DFT results

K6SbBi [P-6m2, No. 187]
functional: LDA
remark: doubtful: the gap is so narrow that the bands may be crossed or inverted
calculated energy band gap: 0.09 eV